DFT results

| crystal | case | functional | remark | screening function (1.5 Å apart) | screening function (1.6 Å apart) | screening function (1.8 Å apart) | screening function (2 Å apart) | screening function (2.2 Å apart) | screening function (2.4 Å apart) |
|---|---|---|---|---|---|---|---|---|---|
| isolated neutral Na–Pb atom pair | lowest state found, V(r)/(Z_1Z_2e²/4πε_0r) | scalar-relativistic r2SCAN | not checked against measurements; lacks spin-orbit coupling, which matters here | 0.00177 | 0.00129 | 0.000655 | 0.000272 | 3.1e-05 | -0.000120 |